DFT-PBEsol predicts that BiYK2Se4 [P2/m] has a shear modulus (Hill average) of 22.62 GPa, a Young's modulus (Hill average) of 56.47 GPa, a highest zone-centre vibration of the computed cell of 190.9 cm⁻¹, a Poisson's ratio (Hill average) of 0.248, a longitudinal speed of sound in a polycrystal of 3.691 km/s and a transverse speed of sound in a polycrystal of 2.136 km/s. DFT-PBEsol predicts that AgRbS [P-6m2] has a shear modulus (Hill average) of 19.44 GPa, a Young's modulus (Hill average) of 49.62 GPa, an elastic constant C11 of 89.66 GPa, an elastic constant C12 of 44.16 GPa and an elastic constant C13 of 13.60 GPa. DFT-PBEsol predicts that WLiKO4 [I-4] has a shear modulus (Hill average) of 12.63 GPa, a Young's modulus (Hill average) of 31.27 GPa, an elastic constant C11 of 51.82 GPa, an elastic constant C12 of 12.21 GPa and an elastic constant C13 of 12.79 GPa. DFT-PBEsol gives Ca4Se2BrCl3 [Cm] a shear modulus (Hill average) of 8.95 GPa, a Young's modulus (Hill average) of 21.82 GPa, a Poisson's ratio (Hill average) of 0.219, a longitudinal speed of sound in a polycrystal of 2.881 km/s and a transverse speed of sound in a polycrystal of 1.728 km/s. DFT-PBEsol predicts that GaAlSb2 [P-4m2] has a shear modulus (Hill average) of 29.99 GPa, a Young's modulus (Hill average) of 75.71 GPa, an elastic constant C11 of 98.64 GPa, an elastic constant C12 of 21.79 GPa and an elastic constant C13 of 39.05 GPa. DFT-HSE06 gives Mn3Si [Pm-3n] (remark: doubtful) a shear modulus (Hill average) of 62.92 GPa, a Young's modulus (Hill average) of 143.3 GPa, an elastic constant C11 of 189.4 GPa, an elastic constant C12 of 4.37 GPa, an elastic constant C44 of 48.39 GPa and a Poisson's ratio (Hill average) of 0.139. PET-OMat-S (machine-learned potential) gives GaAgBa [P4/nmm] a shear modulus (Hill average) of 8.06 GPa, a Young's modulus (Hill average) of 21.60 GPa, an elastic constant C11 of 48.72 GPa, an elastic constant C12 of 13.08 GPa, an elastic constant C13 of 20.11 GPa and an elastic constant C33 of 20.33 GPa. GFN1-xTB (tight binding) gives In3BN4 [P-43m] a shear modulus (Hill average) of 42.85 GPa, a Young's modulus (Hill average) of 113.5 GPa, an elastic constant C11 of 155.5 GPa, an elastic constant C12 of 84.05 GPa, an elastic constant C44 of 48.41 GPa and a Poisson's ratio (Hill average) of 0.325. HSE06+D3(BJ) predicts that WMoV2O10 [P-4] (remark: not the ground state) has a shear modulus (Hill average) of 34.21 GPa, a Young's modulus (Hill average) of 75.09 GPa, a highest zone-centre vibration of the computed cell of 1059 cm⁻¹, a largest spin moment on one atom of 0.754 μB, an energy of mixing from VMoO5 and VWO5 in the P4/n structure of 0.101 meV/atom and a Poisson's ratio (Hill average) of 0.097. DFT-PBEsol gives InGaAl3Sb5 [R3m] a shear modulus (Hill average) of 27.45 GPa, a Young's modulus (Hill average) of 69.76 GPa, an elastic constant C11 of 91.52 GPa, an elastic constant C12 of 32.08 GPa, an elastic constant C13 of 27.58 GPa and an elastic constant C33 of 99.00 GPa. PET-OMAD-S (machine-learned potential) predicts that SnGaPd [F-43m] has a shear modulus (Hill average) of 20.27 GPa, a Young's modulus (Hill average) of 56.68 GPa, an elastic constant C11 of 116.5 GPa, an elastic constant C12 of 80.99 GPa, an elastic constant C44 of 22.13 GPa and a Poisson's ratio (Hill average) of 0.398. vdW-DF-cx gives Al4N3P [P-43m] a shear modulus (Hill average) of 79.62 GPa, a Young's modulus (Hill average) of 202.4 GPa, an elastic constant C11 of 211.5 GPa, an elastic constant C12 of 115.0 GPa, an elastic constant C44 of 111.3 GPa and a Poisson's ratio (Hill average) of 0.271. MACE-MPA-0 (machine-learned potential) gives AlMgGa4Ni6 [I4/mmm] a shear modulus (Hill average) of 42.56 GPa, a Young's modulus (Hill average) of 116.2 GPa, an elastic constant C11 of 232.3 GPa, an elastic constant C12 of 67.28 GPa, an elastic constant C13 of 130.4 GPa and an elastic constant C33 of 169.4 GPa. MACE-MPA-0 (machine-learned potential) gives Ba2SeH2 [I4/mmm] a shear modulus (Hill average) of 19.29 GPa, a Young's modulus (Hill average) of 49.23 GPa, an elastic constant C11 of 75.85 GPa, an elastic constant C12 of 12.23 GPa, an elastic constant C13 of 20.58 GPa and an elastic constant C33 of 71.52 GPa. PET-OMAD-S (machine-learned potential) gives TlCaSbCl6 [P312] a shear modulus (Hill average) of 5.37 GPa, a Young's modulus (Hill average) of 14.48 GPa, an elastic constant C11 of 29.97 GPa, an elastic constant C12 of 19.18 GPa, an elastic constant C13 of 11.73 GPa and an elastic constant C33 of 14.42 GPa. MACE-MPA-0 (machine-learned potential) gives BiPdBaO6 [P312] a shear modulus (Hill average) of 25.65 GPa, a Young's modulus (Hill average) of 68.97 GPa, an elastic constant C11 of 143.3 GPa, an elastic constant C12 of 80.24 GPa, an elastic constant C13 of 41.40 GPa and an elastic constant C33 of 88.83 GPa. PET-MAD-S 1.6 (machine-learned potential) gives AlGaBN3 [Imm2] a shear modulus (Hill average) of 156.9 GPa, a Young's modulus (Hill average) of 386.5 GPa, a Poisson's ratio (Hill average) of 0.232, a Vickers hardness (empirical estimate) of 23.69 GPa, a longitudinal speed of sound in a polycrystal of 9.920 km/s and a transverse speed of sound in a polycrystal of 5.862 km/s. PET-OMat-S (machine-learned potential) predicts that CdZn2HgSTe3 [Amm2] has a shear modulus (Hill average) of 17.63 GPa, a Young's modulus (Hill average) of 46.31 GPa, a highest zone-centre vibration of the computed cell of 233.0 cm⁻¹, an energy of mixing from CdHg3STe3 and CdZn3STe3 in the Amm2 structure of 11.59 meV/atom, a Poisson's ratio (Hill average) of 0.314 and a longitudinal speed of sound in a polycrystal of 3.325 km/s. DFT (LDA) predicts that Si3GeSn2 [I-4m2] has a shear modulus (Hill average) of 44.69 GPa, a Young's modulus (Hill average) of 110.3 GPa, an elastic constant C11 of 135.1 GPa, an elastic constant C12 of 24.25 GPa and an elastic constant C13 of 47.74 GPa. MACE-MPA-0 (machine-learned potential) gives Li2Rb2GeO4 [C2/m] a shear modulus (Hill average) of 37.15 GPa, a Young's modulus (Hill average) of 92.87 GPa, a Poisson's ratio (Hill average) of 0.250, a longitudinal speed of sound in a polycrystal of 4.977 km/s, a transverse speed of sound in a polycrystal of 2.873 km/s and an elastic Debye temperature of 402.1 K. MACE-MPA-0 (machine-learned potential) gives Ag3CuGe2S4Te2 [P1] a shear modulus (Hill average) of 13.14 GPa, a Young's modulus (Hill average) of 35.89 GPa, a highest zone-centre vibration of the computed cell of 340.4 cm⁻¹, an energy of mixing from Ag2GeS2Te and Cu2GeS2Te in the Imm2 structure of 2.570 meV/atom, a Poisson's ratio (Hill average) of 0.366 and a longitudinal speed of sound in a polycrystal of 3.490 km/s. MACE-MPA-0 (machine-learned potential) predicts that Rb3InP2 [Ibam] has a shear modulus (Hill average) of 6.29 GPa, a Young's modulus (Hill average) of 16.77 GPa, a Poisson's ratio (Hill average) of 0.334, a longitudinal speed of sound in a polycrystal of 2.729 km/s, a transverse speed of sound in a polycrystal of 1.363 km/s and an elastic Debye temperature of 138.6 K. PET-MAD-S 1.6 (machine-learned potential) predicts that GaIn4Sb5 [R3m] has a shear modulus (Hill average) of 22.46 GPa, a Young's modulus (Hill average) of 57.62 GPa, an elastic constant C11 of 77.95 GPa, an elastic constant C12 of 28.53 GPa, an elastic constant C13 of 25.01 GPa and an elastic constant C33 of 85.20 GPa. PET-OMAD-S (machine-learned potential) predicts that GaIn3N4 [P-43m] has a shear modulus (Hill average) of 60.18 GPa, a Young's modulus (Hill average) of 158.0 GPa, a highest zone-centre vibration of the computed cell of 590.9 cm⁻¹, an energy of mixing from GaN and InN in the F-43m structure of 26.93 meV/atom, a Poisson's ratio (Hill average) of 0.313 and a Vickers hardness (empirical estimate) of 9.087 GPa. DFT-PBEsol gives Ba4As2ClBr [P2/m] a shear modulus (Hill average) of 15.78 GPa, a Young's modulus (Hill average) of 39.87 GPa, a Poisson's ratio (Hill average) of 0.263, a longitudinal speed of sound in a polycrystal of 3.241 km/s and a transverse speed of sound in a polycrystal of 1.837 km/s. MACE-MPA-0 (machine-learned potential) predicts that Ag3Cu3O2 [P1] has a shear modulus (Hill average) of 26.80 GPa, a Young's modulus (Hill average) of 73.91 GPa, a highest zone-centre vibration of the computed cell of 431.9 cm⁻¹, an energy of mixing from Ag3O and Cu3O in the P-31m structure of 17.99 meV/atom, a Poisson's ratio (Hill average) of 0.379 and a longitudinal speed of sound in a polycrystal of 4.033 km/s. DFT-PBEsol predicts that CaHe2SnF6 [Fm-3m] has a shear modulus (Hill average) of 24.43 GPa, a Young's modulus (Hill average) of 64.37 GPa, an elastic constant C11 of 151.3 GPa, an elastic constant C12 of 12.50 GPa and an elastic constant C44 of 9.95 GPa. PET-OMat-S (machine-learned potential) predicts that VZr4HfN6 [P3m1] (remark: not the ground state) has a shear modulus (Hill average) of 129.1 GPa, a Young's modulus (Hill average) of 328.1 GPa, an elastic constant C11 of 393.4 GPa, an elastic constant C12 of 143.8 GPa, an elastic constant C13 of 172.6 GPa and an elastic constant C33 of 380.4 GPa. MACE-MPA-0 (machine-learned potential) gives AuYSr2O6 [Fm-3m] a shear modulus (Hill average) of 52.29 GPa, a Young's modulus (Hill average) of 138.7 GPa, an elastic constant C11 of 272.9 GPa, an elastic constant C12 of 63.54 GPa, an elastic constant C44 of 31.55 GPa and a Poisson's ratio (Hill average) of 0.327. SevenNet-l3i5 (machine-learned potential) gives CuPd2V [P4/mmm] a shear modulus (Hill average) of 43.88 GPa, a Young's modulus (Hill average) of 119.0 GPa, an elastic constant C11 of 252.0 GPa, an elastic constant C12 of 98.99 GPa, an elastic constant C13 of 106.5 GPa and an elastic constant C33 of 152.0 GPa. MACE-MPA-0 (machine-learned potential) predicts that Co2VNbSb2 [P-4m2] has a shear modulus (Hill average) of 65.72 GPa, a Young's modulus (Hill average) of 172.2 GPa, an elastic constant C11 of 238.1 GPa, an elastic constant C12 of 115.5 GPa, an elastic constant C13 of 99.25 GPa and an elastic constant C33 of 258.9 GPa. SevenNet-0 (machine-learned potential) gives Sc2CS [R3m] a shear modulus (Hill average) of 69.71 GPa, a Young's modulus (Hill average) of 173.2 GPa, an elastic constant C11 of 206.6 GPa, an elastic constant C12 of 59.73 GPa, an elastic constant C13 of 52.55 GPa and an elastic constant C33 of 270.2 GPa.